{"formula": "Cd₅ZnSe₆", "sg": "P1", "case": "Au substitutional on Cd (site 1 of 5), 1 out of 10", "xc": "hybrid DFT (HSE06)", "remark": "doubtful: it includes the strain energy of another functional's geometry", "substitution energy E_sub [eV]": 2.59}
{"formula": "B1 indium monophosphide", "case": "W substitutional on In, 1 out of 16", "xc": "hybrid DFT (HSE06)", "remark": "doubtful: it includes the strain energy of another functional's geometry", "substitution energy E_sub [eV]": 0.51}
{"formula": "InN (indium mononitride)", "case": "Rh substitutional on In, 1 out of 18", "xc": "hybrid DFT (HSE06)", "remark": "doubtful: it includes the strain energy of another functional's geometry", "substitution energy E_sub [eV]": 3.83}
{"formula": "Sn3PtSSe7", "sg": "P1", "case": "Te substituting for Se (site 7 of 7), 1 in 14", "xc": "r²SCAN+rVV10", "substitution energy E_sub [eV]": 0.69}
{"formula": "AgBiCr₂O₈", "sg": "I4̄", "case": "Mo substitutional on Cr (site 1 of 2), 1 out of 8", "xc": "DFT (r2SCAN)", "remark": "doubtful", "substitution energy E_sub [eV]": -1.38}
{"formula": "MgP₂H₁₀O₁₀", "sg": "P1̄", "case": "Te substitutional on P, 1 out of 4", "xc": "rVV10", "substitution energy E_sub [eV]": 5.14}
{"formula": "zinc orthosilicate-V", "sg": "Imma", "case": "Bi substitutional on Si, 1 out of 4", "xc": "DFT (PBEsol)", "remark": "doubtful", "substitution energy E_sub [eV]": 6.40}
{"formula": "ZrNi₂Si₃", "sg": "C2/m", "case": "Sb substitutional on Si (5-fold site), 1 out of 24", "xc": "hybrid DFT (HSE06)", "substitution energy E_sub [eV]": 1.00}
{"formula": "CsReF8", "sg": "P4/nmm", "case": "K substituting for Cs, 1 in 4", "xc": "r²SCAN+SOC", "substitution energy E_sub [eV]": 0.36}
{"formula": "Pb3O4", "sg": "Pbam", "case": "Hf substituting for Pb (site 1 of 2), 1 in 12", "xc": "DFT (PBEsol)", "substitution energy E_sub [eV]": -7.12}
{"formula": "Hf₁₀VSnSb₄", "sg": "C2", "case": "W substitutional on Hf (6-fold site), 1 out of 20", "xc": "DFT (r2SCAN)", "substitution energy E_sub [eV]": 1.22}
{"formula": "NiB (nickel monoboride)", "sg": "Cmcm", "case": "Ga substitutional on Ni, 1 out of 12", "xc": "DFT (LDA)", "remark": "doubtful: it includes the strain energy of another functional's geometry", "substitution energy E_sub [eV]": 3.00}
{"formula": "Ba₂AgO₆I", "sg": "R3̄", "case": "Br substitutional on I, 1 out of 4", "xc": "BLYP", "substitution energy E_sub [eV]": 2.60}
{"formula": "TiNbCAs", "sg": "P3̄m1", "case": "B substitutional on C (next to 6 Nb), 1 out of 8", "xc": "PET-MAD-S 1.6 (machine-learned potential)", "substitution energy E_sub [eV]": -0.25}
{"formula": "Hg₂Zn₃Se₃Te₂", "sg": "Cm", "case": "In substitutional on Zn (site 1 of 3), 1 out of 9", "xc": "hybrid DFT (HSE06)", "remark": "doubtful: it includes the strain energy of another functional's geometry", "substitution energy E_sub [eV]": 1.29}
{"formula": "SrPdTe", "sg": "P63/mmc", "case": "S substituting for Te, 1 in 18", "xc": "DFT (PBEsol)", "substitution energy E_sub [eV]": -0.14}